Simulation summary

Compound & Case & Theory & Remark & Shortest Cl–Ru bond length to the surface [Å] & Longest Cl–Ru bond length to the surface [Å] & Vertical position with respect to the top non-H surface atom prior to adsorption [Å] \\
\hline
Ru(0001)-(2×2) with 0.25 ML of O in hcp sites & Cl atom (bonded to 3 Ru of the surface) of reacted SnCl4 (split into Cl3Sn (on O and Ru) and Cl (on Ru)), surface coverage 0.99 nm⁻² & r²SCAN+rVV10 & other products may be lower & 2.46 & 2.51 & 0.8 \\